Calculated properties

Task: estimate the DFT (LDA) result for Sn3PbO8 (Pm) (+2% biaxial strain in the (001) plane, other dimensions held).
Answer: median energy of optical transitions 5.204 eV

Task: estimate the DFT-PBEsol result for GaY3O6 (#36) (pressurized to 2.5 GPa).
Answer: median energy of optical transitions 9.037 eV

Q: What does SCAN give for NbHf2AlO8 (#119) (biaxially strained by -2.4% in the (001) plane)?
A: The median energy of optical transitions is 8.780 eV.

Task: estimate the MVS result for BiSeI (#11).
Answer: median energy of optical transitions 4.669 eV

Task: estimate the DFT-PBEsol result for ZnBa3As2O (#123).
Answer: median energy of optical transitions 3.438 eV

Task: estimate the DFT-r2SCAN result for Ga2CuAsSe2 (#119).
Answer: median energy of optical transitions 4.048 eV

Q: What does DFT-PBEsol give for epsilon-Bi2O3 (ε_[100] = +2%, uniaxial)?
A: The median energy of optical transitions is 5.665 eV, the ΔE vs. the undeformed cell is 0.260 meV per atom and the axial stress under uniaxial loading (tensile positive) is 0.381 GPa.

Task: estimate the DFT-PBEsol result for LiAgBa2Te2F2 (#115) ([001], [100] shear strain component = +2.25%).
Answer: median energy of optical transitions 4.783 eV, ΔE vs. the undeformed cell 1.110 meV per atom and shear stress 0.662 GPa

Q: What does TASK give for Mg3BN3 (#123) (biaxially strained by -2% in the (001) plane)?
A: The median energy of optical transitions is 9.350 eV.

Task: estimate the DFT-HSE06 result for MgZnC (F-43m).
Answer: median energy of optical transitions 5.655 eV

Task: estimate the HSE06+BSE result for Be4HgS5 (#82).
Answer: median energy of optical transitions 6.809 eV

Task: estimate the DFT-r2SCAN result for LiNbO3-type ZnGeO3 (R3c) (-0.8% biaxial strain in the (11-20) plane).
Answer: median energy of optical transitions 10.48 eV, ΔE vs. the undeformed cell 1.806 meV per atom and mean in-plane stress σ_∥ (positive = tensile) -3.379 GPa

Task: estimate the MGGAC result for CaCsSbCl6 (#149) (biaxially strained by -0.5% in the (0001) plane).
Answer: median energy of optical transitions 8.866 eV

Task: estimate the DFT-PBEsol result for Sr5Ge3O8 (#107).
Answer: median energy of optical transitions 5.203 eV

Task: estimate the Hartree-Fock result for Na2CdBr4 (Cmmm).
Answer: median energy of optical transitions 16.66 eV

Task: estimate the DFT-PBEsol result for Ti3Si4C7 (R3m) (at 3 GPa).
Answer: median energy of optical transitions 3.675 eV

Q: What does r2SCAN+D3(BJ) give for SiSe2 (#164)?
A: The median energy of optical transitions is 5.488 eV.

Q: What does DFT-r2SCAN give for SnAg2BaSe3Te (#1) (biaxially strained by -2% in the (001) plane)?
A: The median energy of optical transitions is 4.417 eV, the ΔE vs. the undeformed cell is 3.891 meV per atom and the mean in-plane stress σ_∥ (positive = tensile) is -0.997 GPa.

Q: What does G0W0+BSE give for Na2Se5 (C2/m) (+0.75% shear strain between [001] and [010])?
A: The median energy of optical transitions is 3.407 eV.

Task: estimate the DFT-PBEsol result for AlAgSe2 (#115) ((001)-plane biaxial strain: +3%, cell clamped out of plane).
Answer: median energy of optical transitions 4.527 eV, ΔE vs. the undeformed cell 15.68 meV per atom and mean in-plane stress σ_∥ (positive = tensile) 3.404 GPa

Task: estimate the MN15-L result for Ag3AlGa2S6 (P31c).
Answer: median energy of optical transitions 5.947 eV

Q: What does DFT-r2SCAN give for BiTaLi2O6 (#146) ([0001], [11-20] shear strain component = +1.5%)?
A: The median energy of optical transitions is 6.286 eV, the ΔE vs. the undeformed cell is 0.802 meV per atom and the shear stress is 1.535 GPa.

Q: What does DFT-r2SCAN give for B4BiAsSb2 (#38)?
A: The median energy of optical transitions is 4.795 eV.

Task: estimate the DFT-r2SCAN result for RhAuCs2F6 (#225).
Answer: median energy of optical transitions 6.112 eV